Simulation summary

At the HSE06 hybrid DFT level, H_i defect in amorphous Ga-Sn oxide, cation ratio Ga:Sn = 1:1 (averaged over sites) (remark: a learned potential made the glass; not checked against measurements; leaves out levels buried in the valence band, so may be too shallow; some of its traps are shallow in r2SCAN, and may ionise in a larger cell) shows an occupied Kohn-Sham defect eigenvalue with respect to the CBM at charge -1, OH group beside two trapped electrons of -0.91 eV.

At the DD-PBE0 level, an H at an O vacancy site in amorphous In Mg oxide with In and Mg in the atomic ratio 5:1 (averaged over sites) (remark: a learned potential made the glass; not checked against measurements; only 6 of 12 sites gave a value; leaves out levels buried in the valence band, so may be too shallow; some of its traps are shallow in r2SCAN, and may ionise in a larger cell) shows an occupied Kohn–Sham defect level relative to the CBM, q = -1 of -1.24 eV.

At the r2SCAN meta-GGA level, an O vacancy in amorphous In-Mg-Zn oxide (In:Mg:Zn = 3:1:2) (mean over sites) (remark: a learned potential made the glass; probably too shallow; leaves out levels buried in the valence band, so may be too shallow; some of its traps are shallow in r2SCAN, and may ionise in a larger cell) shows an occupied Kohn–Sham defect level relative to the CBM, q = 0 of -0.52 eV.

According to HSE06 (relaxed in HSE06), an O vacancy occupied by a single H atom in amorphous In-W-Zn-O (In:W:Zn = 3:1:2) (averaged over sites) (remark: a learned potential made the glass; not checked against measurements; leaves out levels buried in the valence band, so may be too shallow) has an occupied Kohn–Sham defect level relative to the CBM, q = -1 of -1.59 eV.

At the DD-PBE0 level, missing oxygen atom in amorphous In-Sb oxide with an In-to-Sb atomic ratio of 5:1 (averaged over sites) (remark: a learned potential made the glass; leaves out levels buried in the valence band, so may be too shallow; some of its traps are shallow in r2SCAN, and may ionise in a larger cell) shows an occupied Kohn–Sham defect level relative to the CBM, q = 0 of -1.59 eV.

According to HSE06 hybrid DFT, an H at an O vacancy site in amorphous In Y oxide with In and Y in the atomic ratio 5:1 (averaged over sites) (remark: a learned potential made the glass; not checked against measurements; leaves out levels buried in the valence band, so may be too shallow; some of its traps are shallow in r2SCAN, and may ionise in a larger cell) has an occupied Kohn–Sham defect level relative to the CBM, q = -1 of -0.60 eV.

At the HSE06 hybrid DFT level, an O vacancy holding one H in amorphous In-Sn oxide (In:Sn = 9:1) (mean over sites) (remark: a learned potential made the glass; not checked against measurements; leaves out levels buried in the valence band, so may be too shallow; some of its traps are shallow in r2SCAN, and may ionise in a larger cell) shows an occupied Kohn–Sham defect level relative to the CBM, q = -1 of -0.44 eV.

According to HISS, an O vacancy occupied by a single H atom in amorphous Al-Sn-Zn-O (Al:Sn:Zn = 1:2:4) (averaged over sites) (remark: a learned potential made the glass; not checked against measurements; leaves out levels buried in the valence band, so may be too shallow; some of its traps are shallow in r2SCAN, and may ionise in a larger cell) has an occupied Kohn–Sham defect level relative to the CBM, q = -1 of -1.56 eV.